triclinic C18H12N4 in No. 2 (under biaxial strain of +1.5% in the (001) plane) was studied in non-SCC DFTB+LJ (tight binding) (remark: doubtful), where its m_e* equals 6.65 m_e.